First-principles data

crystal, space group, functional, calculated minimum direct band gap [eV]
orthorhombic Bi2WO6, Aea2, evGW0@r²SCAN, 3.707